Computed values

the reaction MoCl<sub>4</sub>* + B* → MoCl<sub>3</sub>* + BCl* on the Mo(110) surface was studied in r²SCAN+rVV10//rev-vdW-DF2 (remark: the same calculation in rev-vdW-DF2 missed its lab check; further bonds break past the saddle; the top lies below the separated reactants or products), where its barrier height from the separately adsorbed reactants equals 1.10 eV.
Within r²SCAN+rVV10//rev-vdW-DF2, the reaction Ru(Me-amd)* + O* → Ru(CH3NC(CH3)NCH2)* + OH* on Ru(10-15) (Me-amd: N,N'-dimethylacetamidinate) (remark: the same calculation in rev-vdW-DF2 missed its lab check) is found to have a barrier height from the separately adsorbed reactants of 1.64 eV.